Simulation summary

At the hybrid DFT (HSE06) level, Ag1 As1 Ba1 S4 in I4̄ shows a ΔHf of -0.74 eV/atom. At the r2SCAN+SOC level, Pb4 S3 Se2 Sn1 in I4/mmm shows a ΔHf of -0.56 eV/atom.